Computed values

Crystal & Symmetry & System & Functional & Remark & Result \\
\hline
zinc-doped Hf0.5Zr0.5O2 in the polar Pca2_1 phase, Zn on 3.12% of cation sites with compensating V_O on 1.56% of O sites & - & (111) film, 0% biaxial strain, Zr16Hf15ZnO63 SQS cell, homogeneous polarization switching via the tetragonal phase & DFT (LDA) & not checked against measurements & energy barrier to polarisation reversal, ΔEb 41.3 meV per formula unit; relative energy of the reversed state (initial state = 0, dopants not redistributed) 9.4 meV per formula unit; switched charge density along c divided by two (Ps) 51.8 μC cm⁻² \\
HfO2 & Pca21 & Ti on Hf's site next to Zr on Hf's site, charge +1, spin 1/2, about C1 symmetry, nucleus: Hf with 7 O at 2.02 to 2.22 Å, 3.16 Å from the atom with the most spin & DD-PBE0 on HSE06 geometries & a lower, rearranged state exists; the electron may be partly the host's own & atomic spin population (Voronoi partitioning) -0.005 electrons \\